Calculated properties

compound	symmetry	functional	result
V₅W₄Fe	P4/mmm, tetragonal	r2SCAN	unscreened plasma energy of free electrons 5.76 eV; least unscreened plasma energy over polarisations 4.81 eV; lowest plasmon 16.36 eV; plasmonic quality −ε1/ε2 at 633 nm 0.08; sunlight absorbed by an opaque piece 36 %; daylight through a 10 nm film 19 %
YMgZn	P6₃/mmc, hexagonal	r2SCAN	unscreened plasma energy of free electrons 4.49 eV; least unscreened plasma energy over polarisations 4.17 eV; lowest plasmon 12.45 eV; sunlight absorbed by an opaque piece 44 %; daylight through a 10 nm film 26 %; width of hyperbolic range 0.00 eV
In₃Se	Cmmm, orthorhombic	r2SCAN+rVV10	unscreened plasma energy of free electrons 5.64 eV; least unscreened plasma energy over polarisations 5.41 eV; lowest plasmon 12.65 eV; plasmonic quality −ε1/ε2 at 633 nm 0.35; sunlight absorbed by an opaque piece 36 %; daylight through a 10 nm film 26 %
SrPtSn	C2/m, monoclinic	r2SCAN	unscreened plasma energy of free electrons 3.64 eV; least unscreened plasma energy over polarisations 2.37 eV; lowest plasmon 11.54 eV; plasmonic quality −ε1/ε2 at 633 nm 0.26; sunlight absorbed by an opaque piece 47 %; daylight through a 10 nm film 38 %
Lu₂HfIr₃	P4/mmm, tetragonal	r2SCAN	unscreened plasma energy of free electrons 4.78 eV; least unscreened plasma energy over polarisations 3.44 eV; lowest plasmon 13.81 eV; plasmonic quality −ε1/ε2 at 633 nm 0.40; sunlight absorbed by an opaque piece 41 %; daylight through a 10 nm film 38 %
CePuAs₂	P4/mmm, tetragonal	r2SCAN+rVV10	unscreened plasma energy of free electrons 1.40 eV; lowest plasmon 11.47 eV; sunlight absorbed by an opaque piece 63 %; daylight through a 10 nm film 40 %; mean interband ε2 from 800 to 2500 nm 10
Zr2Zn16Al	R3m	r2SCAN	unscreened plasma energy of free electrons 3.84 eV; least unscreened plasma energy over polarisations 3.66 eV; lowest plasmon 13.35 eV; sunlight absorbed by an opaque piece 41 %; daylight through a 10 nm film 15 %; width of hyperbolic range 0.00 eV
MoInSn	Fddd	r2SCAN	unscreened plasma energy of free electrons 2.55 eV; least unscreened plasma energy over polarisations 2.23 eV; lowest plasmon 14.76 eV; sunlight absorbed by an opaque piece 50 %; daylight through a 10 nm film 25 %; width of hyperbolic range 0.00 eV
Sc₂Co₂Sn	Cmmm, orthorhombic	r2SCAN	unscreened plasma energy of free electrons 4.47 eV; least unscreened plasma energy over polarisations 2.62 eV; lowest plasmon 14.38 eV; sunlight absorbed by an opaque piece 44 %; daylight through a 10 nm film 24 %; width of hyperbolic range 0.00 eV
Ba₂AgZn₃Bi₄	P4̄m2, tetragonal	r2SCAN+rVV10	unscreened plasma energy of free electrons 4.57 eV; least unscreened plasma energy over polarisations 0.94 eV; lowest plasmon 11.12 eV; sunlight absorbed by an opaque piece 46 %; daylight through a 10 nm film 22 %; width of hyperbolic range 0.56 eV
MnNi2Zn2	C2/m	r2SCAN	unscreened plasma energy of free electrons 6.12 eV; least unscreened plasma energy over polarisations 5.90 eV; lowest plasmon 13.74 eV; plasmonic quality −ε1/ε2 at 633 nm 0.14; sunlight absorbed by an opaque piece 39 %; daylight through a 10 nm film 25 %
RbYCu2Sb2	P-3m1	r2SCAN+rVV10	unscreened plasma energy of free electrons 2.14 eV; least unscreened plasma energy over polarisations 0.29 eV; lowest plasmon 0.73 eV; width of clear window above plasmon 0.31 eV; sunlight absorbed by an opaque piece 62 %; daylight through a 10 nm film 35 %
SrAl₅	P6/mmm, hexagonal	r2SCAN	unscreened plasma energy of free electrons 6.48 eV; least unscreened plasma energy over polarisations 5.89 eV; lowest plasmon 13.11 eV; plasmonic quality −ε1/ε2 at 633 nm 0.45; sunlight absorbed by an opaque piece 26 %; daylight through a 10 nm film 13 %
HfTaNb₂	P4/mmm, tetragonal	r2SCAN	unscreened plasma energy of free electrons 6.90 eV; least unscreened plasma energy over polarisations 5.95 eV; lowest plasmon 13.19 eV; plasmonic quality −ε1/ε2 at 633 nm 0.80; sunlight absorbed by an opaque piece 32 %; daylight through a 10 nm film 38 %
Pt₂Ag₆Au	C2/m, monoclinic	r2SCAN	unscreened plasma energy of free electrons 6.20 eV; least unscreened plasma energy over polarisations 5.99 eV; plasmonic quality −ε1/ε2 at 633 nm 0.70; sunlight absorbed by an opaque piece 30 %; daylight through a 10 nm film 34 %; width of hyperbolic range 0.00 eV
CaHfIr₂	P4/mmm, tetragonal	r2SCAN	unscreened plasma energy of free electrons 5.41 eV; least unscreened plasma energy over polarisations 5.03 eV; lowest plasmon 12.47 eV; plasmonic quality −ε1/ε2 at 633 nm 0.51; sunlight absorbed by an opaque piece 39 %; daylight through a 10 nm film 38 %